When an In atom (neighbours O at 2.11, 2.12, 2.19, 2.21, 2.25 and 2.44 Å; nearest metal Ga at 3.10 Å; 4.38 Å from the defect) at an O vacancy (charge +1; the missing O was bonded to 1 In, 1 Ga and 1 Zn; nearest metals Ga at 1.7 Å, In at 2.3 Å, Zn at 2.4 Å, In at 2.9 Å and Zn at 3.2 Å) in amorphous InGaZnO_x (In/Ga/Zn molar ratio 4/2/3) is calculated with LAK on r2SCAN geometries (remark: a learned potential made the glass; it may ionize in a larger cell; this form is never the stable one in HSE06), the s-like net spin within the atom's PAW radius is 0.002 electrons, the p-projected spin density integrated over the atomic PAW sphere is 0.000 electrons and the local d spin magnetization in the PAW sphere is 0.000 electrons.
When the gas-phase ligand-exchange reaction GeCl4 + AlH3 → GeHCl3 + AlH2Cl is calculated with PW6B95-D3(BJ)//ωB97X-D3(BJ) (remark: not checked against measurements), the ΔrH(298 K) is -104.6 kJ mol⁻¹.
We ran rev-vdW-DF2//r2SCAN+rVV10 on an inhibitor layer of trimethoxy(propyl)silane (bound by Si(nPr)(OMe)3 + H* → SiC5H13O2* + CH4O) on β-Si3N4(0001) with 6.0 OH and 6.0 NH per nm² (1.50 nm² cell) (remark: r2SCAN+rVV10 missed its lab check on layers' densities and losses; the slab has a lower form; this layer may not form) and found that its saturation coverage θ_sat (filled until no sites remain or further molecules gain over 0.5 eV less than the first) is 2.0 molecules per nm².
When one Co atom on free-standing pristine monolayer h-BN, at 4% biaxial tension is calculated with RPBE on r2SCAN+rVV10 geometries (remark: not checked against measurements; assumes that the spin changes freely), the barrier to cross the sheet from its landing position is 3.87 eV.